DFT results

At the HSE12s level, Pd substituting for Au (next to 7 Ag, 3 Au and 2 Sn) in Au5Ag5Sn2 (C2/m) (1 in 15) shows a N(E) within ~0.4 eV of EF of 0.251 states/eV per atom.